DFT results

GGA-PBE gives Sc2Zr3Bi3 [P63/mcm] a volume per atom of 23.9 Å^3/atom. r²SCAN gives monoclinic Sr3MgGe2O8 [C2/c, no. 15] a crystallographic density Dx of 4.91 g cm⁻³ and a cohesive energy per atom of 5.39 eV atom⁻¹. r²SCAN predicts that 1T-zirconium ditelluride has a net spin moment of 0.00 μB/atom. HSE gives rhombohedral double perovskite lead scandium tantalate a calculated minimum direct band gap of 4.06 eV. HSE predicts that hexagonal HgTaS2 [P-6m2, no. 187] has a calculated bandgap of 0.00 eV. r2SCAN+rVV10 gives orthorhombic KPbClF2 [Cmcm, no. 63] a net spin moment of 0.00 μB/atom. phonons alone in r2SCAN, at 300 K gives tetragonal CaNiPdP2 [I-4m2, no. 119] a mean free path of conduction electrons at 300 K with the r2SCAN meta-GGA of 7.1 nm. r2SCAN with spin-orbit coupling predicts that KI3Cl2 [P21/m] has a valence-band-edge spin splitting calculated with r²SCAN of 0.000 meV, a Rashba spin-orbit coupling strength at the top of the valence band in r2SCAN of 0.00 eV Å, a r²SCAN spin-splitting energy ΔE at the CBM of 0.000 meV, a Rashba parameter at the conduction band minimum (r2SCAN) of 0.00 eV Å and a valley splitting Δv of the valence band edge at the r²SCAN level of 0.000 meV. r²SCAN predicts that tetragonal BaTl2In2 [I4/mmm, no. 139] has a crystallographic density Dx of 8.11 g cm⁻³, a cohesive energy per atom of 2.61 eV atom⁻¹ and an electronic DOS g(EF) of 0.372 per eV per atom. PBEsol, at 300 K with vibrations gives monoclinic TcSiP [C2/m, no. 12] a vibrationally corrected PBEsol equilibrium volume at 300 K of 13.91 Å^3/atom. GGA-PBEsol gives cubic PtZnSn [F-43m, no. 216] (wavelength: 633, thickness: 10) a smallest principal plasma frequency ħω_p of 7.94 eV, a median-to-maximum ratio of the plasma frequencies along the three principal axes of 1, a reflectivity R(λ = 633 nm) of 81 %, a localised surface plasmon Q factor (−ε1/ε2) for 633 nm light of 2.32, a color coordinate L* of 83 and a colour coordinate a* of 8. PBEsol with the coupling to phonons predicts that HfZrCu [Ima2] has an electronic specific heat coefficient γ of 26.52 mJ/(mol K²). r2SCAN+rVV10, for the best-conducting or the mean polarisation gives rhombohedral Zr4C2NH [R-3m, no. 166] an energy ħω_pl of the lowest plasma resonance (highest-conductivity or mean polarisation) of 16.21 eV. r²SCAN predicts that ZrCd3 [Pm-3m] (remark: the magnetic order is undecided) has a largest site-resolved magnetic moment of 0.34 μ_B, a magnetisation μ0M of 0.00 T, an abs(P(EF)) of 0.0 % and a ferromagnetic stabilization energy relative to the lowest competing magnetic order of -3 meV per magnetic atom. r²SCAN gives YNi2Be2C [I4/mmm] a volume per atom of 12.2 Å^3/atom. r2SCAN+rVV10 gives monoclinic K4Zr3Se14 [C2/c, no. 15] (window: 50 80) a strongest IR peak position (50–80 cm⁻¹) of 60 cm-1, an integrated intensity of the strongest infrared band in the 50–80 cm⁻¹ region of 84 km/mol per formula unit, an integrated infrared intensity per unit volume over the 50–80 cm⁻¹ region of 0.36 km/mol per Å³, a relative contribution of the most intense infrared peak in the range 50–80 cm⁻¹ to the total intensity of the whole spectrum of 3 % and a frequency of the highest optical mode at q = 0 neglecting LO–TO splitting of 282 cm-1.